{"formula": "stack of two oppositely oriented ZrSe2 monolayers halfway between the AbC AcB and AbC BaC arrangements", "case": "P_⊥ = 1 GPa, sites bottom → top, anions uppercase", "xc": "optB86b-vdW", "remark": "not checked against measurements; sensitive to the choice of valence shells", "energy (enthalpy) relative to AbC AcB stacking [meV per unit cell]": 19.03, "interlayer spacing between the facing atomic planes [Å]": 3.020}
{"formula": "SnS2/SnS2 bilayer in AbC CbA registry with the top layer rotated in plane by 180°", "case": "P_⊥ = 1 GPa, sites bottom → top, anions uppercase", "xc": "r2SCAN+rVV10", "remark": "not checked against measurements", "energy (enthalpy) relative to AbC AcB stacking [meV per unit cell]": 123.76, "interlayer spacing between the facing atomic planes [Å]": 3.582}
{"formula": "stack of two oppositely oriented PtSe2 monolayers halfway between the AbC AcB and AbC BaC arrangements", "case": "P_⊥ = 4 GPa, sites bottom → top, anions uppercase", "xc": "HSE06-D3(BJ) on r2SCAN+rVV10 geometries", "remark": "not checked against measurements; sensitive to the layer spacing, which this method didn't relax", "energy (enthalpy) relative to AbC AcB stacking [meV per unit cell]": 81.69}
{"formula": "an antiparallel bilayer of SnSe2 in AbC CbA stacking", "case": "under a vertical pressure of 1 GPa, sites lettered from the bottom, anions in capitals", "xc": "rev-vdW-DF2", "remark": "not checked against measurements; sensitive to the choice of valence shells", "energy (enthalpy) relative to AbC AcB stacking [meV per unit cell]": 178.61, "interlayer spacing between the facing atomic planes [Å]": 3.616}
{"formula": "antiparallel bilayer of HfS2 with its upper layer shifted 1/6 of the cell's long diagonal from AbC CbA stacking", "case": "under a vertical pressure of 4 GPa, sites lettered from the bottom, anions in capitals, AbC AcB is at 1/3", "xc": "r2SCAN+rVV10", "remark": "not checked against measurements", "energy (enthalpy) relative to AbC AcB stacking [meV per unit cell]": 107.79, "interlayer spacing between the facing atomic planes [Å]": 2.965, "electrostatic potential step (vacuum above minus below) [mV]": 14.2}
{"formula": "antiparallel bilayer of HfSe2 with its upper layer shifted 1/6 of the cell's long diagonal from AbC CbA stacking", "case": "under a vertical pressure of 8 GPa, sites lettered from the bottom, anions in capitals, AbC AcB is at 1/3", "xc": "r2SCAN+rVV10", "remark": "not checked against measurements", "energy (enthalpy) relative to AbC AcB stacking [meV per unit cell]": 197.57, "interlayer spacing between the facing atomic planes [Å]": 2.881, "electrostatic potential step (vacuum above minus below) [mV]": 31.6}
{"formula": "PtS2/PtS2 bilayer in AbC CbA registry with the top layer rotated in plane by 180°", "case": "P_⊥ = 2 GPa, sites bottom → top, anions uppercase", "xc": "r2SCAN+rVV10", "remark": "not checked against measurements", "energy (enthalpy) relative to AbC AcB stacking [meV per unit cell]": 203.05, "interlayer spacing between the facing atomic planes [Å]": 3.445}